C14H6CuN7 (space group C2221) was studied in r²SCAN+rVV10, where its copper electric field gradient (Vzz) equals -0.85 ×10²¹ V/m², its Cu quadrupolar asymmetry parameter ηQ equals 0.68, its abs(CQ) for Cu equals 4.50 MHz and its highest nuclear quadrupole resonance frequency of copper equals 2.42 MHz.
CdIBr2 (space group P-1) was studied in r²SCAN+rVV10 shifted to the HSE06 gap, where its long-wavelength index of refraction equals 1.99, its ε∞ equals 3.97, its n at 589 nm equals 2.06, its long-wavelength birefringence equals 0.274, its double refraction for 589 nm light equals 0.378 and its photon energy at which the direct absorption coefficient reaches 1 μm⁻¹ equals 1.85 eV.
ScNi₂Ge₂Si (space group I4/mmm, tetragonal) was studied in r2SCAN meta-GGA, where its Fermi-level DOS projected onto Sc 3d orbitals (per eV per Sc atom) equals 0.72, its Fermi-level DOS projected onto Ni 3d orbitals (per eV per Ni atom) equals 0.48, its Fermi-level DOS projected onto Ge 4s orbitals (per eV per Ge atom) equals 0.039, its Fermi-level DOS projected onto Ge 4p orbitals (per eV per Ge atom) equals 0.19 and its Fermi-level DOS projected onto Si 3p orbitals (per eV per Si atom) equals 0.41.
the barium antimonide Ba₂Sb₃ (space group P2₁/c, monoclinic) was studied in r²SCAN+rVV10, where its B/G ratio equals 1.80, its longitudinal wave speed cL equals 3.15 km s⁻¹, its transverse speed of sound equals 1.78 km s⁻¹, its average acoustic velocity equals 1.98 km s⁻¹, its Debye temperature (ΘD) equals 176 K and its amorphous limit of the lattice thermal conductivity equals 0.33 W m⁻¹ K⁻¹.
Cu₂ZrTe₂S (space group C2/m, monoclinic) was studied in r2SCAN meta-GGA, where its mean Bader atomic volume of copper equals 14.6 Å3, its mean Bader atomic volume of zirconium equals 14.4 Å3, its mean Bader atomic volume of tellurium equals 35.1 Å3 and its mean Bader atomic volume of sulfur equals 27.7 Å3.
the titanium iron germanide Ti₃Fe₄Ge₄ (space group Immm, orthorhombic) was studied in r2SCAN meta-GGA, where its ρλ along the worst axis equals 32.1 ×10⁻¹⁶ Ω m².
Y2NiSn3 (space group Cm) was studied in r2SCAN meta-GGA, where its absorption cross section per unit volume of a small sphere in water from 400 to 700 nm equals 14 μm²/μm³ and its absorption cross section per unit volume of a small sphere in water from 700 to 1350 nm equals 5.1 μm²/μm³.
Within r2SCAN meta-GGA, Y₂Co₅Ni₅ intermetallic (space group Pmmm, orthorhombic) is found to have a ΔHf of -0.17 eV per atom.
Within r2SCAN meta-GGA, Ti5PtZn4 (space group P4/mmm) is found to have a bulk modulus B0 of 130 GPa.
Ti₆RhPt₅ intermetallic (space group C2/m, monoclinic) was studied in r2SCAN meta-GGA, where its Fermi-level DOS projected onto Ti 3d orbitals (per eV per Ti atom) equals 0.86, its Fermi-level DOS projected onto Rh 4d orbitals (per eV per Rh atom) equals 0.31 and its Fermi-level DOS projected onto Pt 5d orbitals (per eV per Pt atom) equals 0.19.
Within r²SCAN+rVV10, ordered La₃PSe₁.₅S₀.₅ (space group C2/m, monoclinic) is found to have a second-order elastic constant C11 of 175 GPa, a second-order elastic constant C12 of 26.1 GPa, a second-order elastic constant C13 of 32.0 GPa, a second-order elastic constant C22 of 134 GPa, a second-order elastic constant C23 of 75.0 GPa and a second-order elastic constant C33 of 125 GPa.
Within r2SCAN meta-GGA, HfVCo (space group Amm2) is found to have a ΔHf of -0.20 eV per atom.
Within r2SCAN meta-GGA, the 99Ru Mössbauer parameters of Ru₂VGa intermetallic (space group P4/mmm, tetragonal) is found to have a Ru Mössbauer isomer shift with respect to ruthenium metal of -0.23 mm/s, an e²qQ for Ru of -0.29 mm/s, a ruthenium electric field gradient (Vzz) of -3.70 ×10²¹ V/m² and a Ru quadrupolar asymmetry parameter ηQ of 0.00.
Within r2SCAN meta-GGA, MgAgAl2 (space group Cmcm) is found to have a real part ε1 of the complex permittivity for 633 nm light of -6.3 and an imaginary relative permittivity (2nk) at 633 nm of 32.
Within r2SCAN meta-GGA, Sr₂Al₇ intermetallic (space group P3̄m1, trigonal) is found to have a volume of 21.9 Å³ per atom.
C₁₃H₉N₃O₆S₂ (space group P1̄, triclinic) was studied in r²SCAN+rVV10, where its effective hole mass 5° away from the [11̄0] direction equals 18 m0.
RbK2AgO2 (space group Pnnm) was studied in r2SCAN meta-GGA, where its effective hole mass parallel to a equals 9.9 m0, its hole effective mass along the b axis equals 12 m0 and its mh* along c equals 12 m0.
LaBiCu2O2Se2 (space group P4mm) was studied in r2SCAN meta-GGA, where its ΔE(VB1–VB2) equals 0.00 eV.
Within r2SCAN meta-GGA, ZnRhSnS4 (space group Imma) is found to have a volume of 19.6 Å³ per atom.
Ca3In2As4 (space group C2/c) was studied in r²SCAN with spin–orbit coupling, where its energy separation of the spin-split valence bands equals 0.00 meV, its VB spin-splitting coefficient α equals 0.00 eV Å, its conduction band spin-splitting energy equals 0.00 meV and its coefficient α of the linear-in-k spin splitting in the conduction band equals 0.00 eV Å.
Within r²SCAN+U, In2CrF6 (space group P-1) is found to have a B/G ratio of 1.82, a longitudinal wave speed cL of 3.48 km s⁻¹, a transverse speed of sound of 1.96 km s⁻¹, an average acoustic velocity of 2.18 km s⁻¹, a Debye temperature (ΘD) of 262 K and an amorphous limit of the lattice thermal conductivity of 0.67 W m⁻¹ K⁻¹.
the barium magnesium phosphide Ba₂MgP₂ (space group Cmc2₁, orthorhombic) was studied in r²SCAN+rVV10, where its effective hole mass parallel to a equals 0.45 m0, its hole effective mass along the b axis equals 1.4 m0 and its mh* along c equals 1.5 m0.
Sr₄AuBi₂ intermetallic (space group R3̄m, rhombohedral) was studied in r²SCAN+rVV10, where its reflectivity at 450 nm equals 51 %, its reflectivity at 550 nm equals 37 %, its reflectivity at 633 nm equals 32 % and its reflectivity at 650 nm equals 32 %.
Within HSE06 hybrid DFT, the manganese fluoride MnF₅ (space group Pbcm, orthorhombic) is found to have a calculated bandgap energy of 2.22 eV.
Pd₅Cu₄Au intermetallic (space group P4/mmm, tetragonal) was studied in r2SCAN meta-GGA, where its Fermi-level DOS projected onto Pd 4d orbitals (per eV per Pd atom) equals 0.57, its Fermi-level DOS projected onto Cu 3d orbitals (per eV per Cu atom) equals 0.48 and its Fermi-level DOS projected onto Au 5d orbitals (per eV per Au atom) equals 0.25.
Within r2SCAN meta-GGA, Ni₂MnGa intermetallic (space group Fm3̄m, cubic) is found to have a Ga 4p electron count per atom (filled states) of 2.9 and an occupied Ga 4p band center relative to the Fermi level of -4.10 eV.
the strontium actinium nitride Sr₃Ac₂N₄ (space group C2/m, monoclinic) was studied in r2SCAN meta-GGA, where its real part ε1 of the complex permittivity for 633 nm light equals 6.9 and its imaginary relative permittivity (2nk) at 633 nm equals 4.7.
Within r2SCAN meta-GGA, the zinc chromium nitride Zn₃CrN₄ (space group Pmn2₁, orthorhombic) is found to have an effective mass of electrons of 2.00 m0.
Within r2SCAN meta-GGA, FeNi₂Al₄ intermetallic (space group R3̄m, rhombohedral) is found to have a Fe 3d electron count per atom (filled states) of 7.0, an occupied Fe 3d band center relative to the Fermi level of -2.21 eV, a Ni 3d electron count per atom (filled states) of 8.9, an occupied Ni 3d band center relative to the Fermi level of -2.44 eV, an Al 3p electron count per atom (filled states) of 2.3 and an occupied Al 3p band center relative to the Fermi level of -3.96 eV.
Ba3Y3MgSe8 (space group R-3m) was studied in r²SCAN+rVV10, where its interband contribution to ε2 at 3 eV equals 1.1 and its interband contribution to ε2 at 5 eV equals 5.7.
Within r²SCAN+rVV10, tin(II) oxide (SnO) (space group Pca2₁, orthorhombic) is found to have a Sn–O nearest-neighbor distance of 2.10 Å.
Within r2SCAN meta-GGA, the cesium silver sulfide CsAg₃S₂ (space group C2/m, monoclinic) is found to have a density of states effective mass for electrons of 0.28 m0, an effective density of states in the conduction band at room temperature of 3.7e+18 per cm³, an energy distance from the lowest conduction band to the next of 1.17 eV, a mh of 0.89 m0, a m*_DOS,h of 2.6 m0 and an effective density of states in the valence band at room temperature of 1e+20 per cm³.